Simulation summary

Ta5WTe2 (space group P4mm), compare: mixture / PBE against the same mixture / PBE energy relative to the mixture of competing phases 39 meV per atom
Th5Si3N (space group P63/mcm), compare: mixture / PBE against the same mixture / PBE energy relative to the mixture of competing phases 40 meV per atom
CuPdPtS3 (space group Imm2), compare: mixture / PBE against the same mixture / PBE energy relative to the mixture of competing phases 15 meV per atom
Mg5PbBi2 (space group P-3m1), compare: mixture / PBE against the same mixture / PBE energy relative to the mixture of competing phases 19 meV per atom
Hf2W2SiH5 (space group P4/nmm), compare: mixture / PBE against the same mixture / PBE energy relative to the mixture of competing phases 38 meV per atom